{"compound": "O-vacancy defect in a-InGaZnO4 cooled at 3 K ps⁻¹", "system": "168-atom supercell, sample 1", "method": "DD-PBE0", "remark": "a learned potential made the glass; not checked against measurements; the highest saddle's energy is only estimated", "long-range migration barrier from the deepest site (charge +2) [eV]": 1.60}